interstitial F at the 52.2° Σ75 asymmetric GB in bcc Mo with (3 -4 0)/(2 -11 10) planes, site ranked 3 of 129 from the most stable by a learned potential, 0.67 solute atoms per nm²
functional: PBEsol + Landauer transport
remark: the same calculation in r2SCAN missed its lab check on pure metals' clean boundaries
solute-induced increase in specific grain boundary resistance: 0.025 fΩ m²
AR: 0.931 fΩ m²
mean electron reflectance with the (3 -4 0) grain as the incident side: 53.4 %
mean electron reflectance with the (2 -11 10) grain as the incident side: 52.7 %
G/A (Landauer): 0.5704 ×10¹⁵ S/m²

P-doped Σ5 (310)[001] symmetric tilt grain boundary in fcc Cu, substituting for Cu, 4.95 solute atoms per nm²
functional: r2SCAN + Landauer transport
remark: this method missed its lab check on pure metals' clean boundaries; may not be converged
solute-induced increase in specific grain boundary resistance: 0.34 fΩ m²
AR: 0.492 fΩ m²
⟨R⟩, average electron reflection probability: 36.0 %
G/A (Landauer): 0.7317 ×10¹⁵ S/m²